Computed values

When Ba2Pt2Pd2As3 [I-4m2] is calculated with HSE, the heat of formation is -0.97 eV per atom.
We ran GGA-PBEsol on CaSrNI [P-3m1] and found that its heat of formation is -1.29 eV per atom.
When AgSO4 [I-4] is calculated with revTPSS (remark: doubtful: it includes the strain energy of another functional's geometry), the heat of formation is -0.80 eV per atom.
When NiRu2FeLa2 [C2/m] is calculated with GGA-PBEsol, the heat of formation is -0.14 eV per atom.
We ran BEEF-vdW on Hf2TeSe6 [P-31m] and found that its heat of formation is -0.86 eV per atom.
When Zr3Sc2N4 [P-3m1] is calculated with rSCAN, the heat of formation is -1.90 eV per atom.
When CaHg2Ge [Fm-3m] is calculated with r²SCAN, the heat of formation is -0.25 eV per atom.
When AlIn3P2Sb2 [C2] is calculated with PET-MAD-S 1.6+D3(BJ) (machine-learned potential), the heat of formation is -0.26 eV per atom.
We ran HSE on ScCoGeC [Pmc21] and found that its heat of formation is 0.11 eV per atom.
When InCoGaF6 [C2] is calculated with AM05 (remark: doubtful: it includes the strain energy of another functional's geometry), the heat of formation is -2.07 eV per atom.
When YPdAl5 [P4/mmm] is calculated with vdW-DF3-opt1, the heat of formation is -0.55 eV per atom.
We ran SevenNet-l3i5 (machine-learned potential) on SnCr5 [Cmmm] and found that its heat of formation is 0.12 eV per atom.
We ran r²SCAN on Nb4TiN5 [C2/m] and found that its heat of formation is -1.35 eV per atom.
When Cd4HgSe5 [I4/mmm] is calculated with PET-OMat-S (machine-learned potential), the heat of formation is -0.39 eV per atom.
We ran MACE-MPA-0 (machine-learned potential) on In5N4As [R3m] and found that its heat of formation is 0.10 eV per atom.
We ran SCAN on Ta5Sb [P2/m] (remark: doubtful: it includes the strain energy of another functional's geometry) and found that its heat of formation is -0.08 eV per atom.